{"formula": "Sc4TiVCo6", "sg": "C2/m", "xc": "r2SCAN+rVV10", "remark": "doubtful", "net magnetic moment μ [Bohr magnetons per atom]": 0.3}